Task: estimate the r2SCAN ΔSCF on r2SCAN+rVV10 geometries result for a surface Ga atom (bonded to 4 O, and to C of the adsorbate; 0.3 Å above the adsorbate-free surface's top heavy atom) beside reacted hexafluorobutadiene (split into F (on Ga) and C4F5 (on Ga and O)) on clean β-Ga2O3(010) surface (θ = 0.73 nm⁻²) (remark: its lab check passed, but had no case like this; the surface is metastable, as it has a lower form; other products may be lower).
Answer: EB(Ga 2p3/2) − EB(substrate Ga 2p3/2) 0.41 eV, ΔBE_initial(Ga 2p3/2) vs. substrate peak 0.63 eV and final-state contribution to the Ga 2p3/2 core-level shift relative to the substrate peak -0.22 eV

Q: What does PBEsol ΔSCF on r2SCAN+rVV10 geometries give for a surface Ga atom (bonded to 3 N, and to O of the adsorbate; level with the adsorbate-free surface's top heavy atom; Ga-N 1.85 to 1.98 Å, Ga-adsorbate O 1.89 Å) beside reacted hexafluoroacetylacetone (enol) (split into C5HF6O2 (on Ga and N) and H (on N)) on bare (10-10) face of GaN (θ = 1.01 nm⁻²) (remark: its lab check passed, but had no case like this; other products may be lower)?
A: The EB(Ga 2p3/2) − EB(substrate Ga 2p3/2) is 0.03 eV.